{"compound": "Hf5Al3N", "space_group": "P6_3/mcm", "system": "(10-10) surface, terminated by Al over Hf", "method": "r2SCAN", "tensile surface stress averaged over directions [N/m]": 3.4}
{"compound": "Pt4B", "space_group": "R-3m", "system": "(10-11) surface, terminated by 2 Pt over B", "method": "r2SCAN", "tensile surface stress averaged over directions [N/m]": 1.6}
{"compound": "vysotskite (PdS)", "space_group": "P4_2/m", "system": "(101) surface, terminated by Pd over 2 S", "method": "r2SCAN", "tensile surface stress averaged over directions [N/m]": 0.1}
{"compound": "MgSe2", "space_group": "Pnnm", "system": "(001) surface, terminated by half a layer of MgSe2 over MgSe2", "method": "r2SCAN", "tensile surface stress averaged over directions [N/m]": 0.4}
{"compound": "BaRu2P2", "space_group": "I4/mmm", "system": "(101) surface, ending in half a plane of Ba over Ru", "method": "r2SCAN", "tensile surface stress averaged over directions [N/m]": 1.1}
{"compound": "hexagonal ZrP", "space_group": "P63/mmc", "system": "(10-10) surface, ending in P (out of Zr2P) over 2 Zr (out of Zr2P) and 2 P", "method": "r2SCAN", "tensile surface stress averaged over directions [N/m]": 0.7}
{"compound": "delta-Cr", "system": "(100) surface, terminated by half a layer of Cr over 3 Cr", "method": "r2SCAN", "tensile surface stress averaged over directions [N/m]": 3.1}
{"compound": "beta-brass (CuZn)", "space_group": "Pm-3m", "system": "(111) surface, ending in half a plane of Cu over Zn", "method": "r2SCAN", "tensile surface stress averaged over directions [N/m]": 1.9}
{"compound": "LaCuZn2", "space_group": "Cmcm", "system": "(001) surface, terminated by Zn over LaCu", "method": "r2SCAN", "tensile surface stress averaged over directions [N/m]": 0.1}
{"compound": "CsSH", "space_group": "I4/m", "system": "(110) surface, terminated by half a layer of Cs2S2 over H", "method": "r2SCAN+rVV10", "tensile surface stress averaged over directions [N/m]": 0.3}
{"compound": "B2 MgAu", "system": "(110) surface, terminated by MgAu over MgAu", "method": "r2SCAN", "tensile surface stress averaged over directions [N/m]": 1.5}
{"compound": "Sr2P4O12·6H2O", "space_group": "P-1", "system": "(001) surface, ending in H over O, H, H and O", "method": "r2SCAN", "tensile surface stress averaged over directions [N/m]": 0.5}
{"compound": "Ca4Mn2O7", "space_group": "Cmce", "system": "(001) surface, terminated by O over Ca2MnO2", "method": "r2SCAN+U", "tensile surface stress averaged over directions [N/m]": 1.7}
{"compound": "LaCuNb2O7Br", "space_group": "P4/mmm", "system": "(001) surface, ending in half a plane of CuBr over O", "method": "r2SCAN", "tensile surface stress averaged over directions [N/m]": 0.4}
{"compound": "Ti2Rh6B", "space_group": "Fm-3m", "system": "(110) surface, terminated by 2 Rh over Ti2Rh2B", "method": "r2SCAN", "tensile surface stress averaged over directions [N/m]": 2.1}
{"compound": "VPd6In", "space_group": "P4/mmm", "system": "(101) surface, ending in half a plane of PdIn over Pd", "method": "r2SCAN", "tensile surface stress averaged over directions [N/m]": 1.8}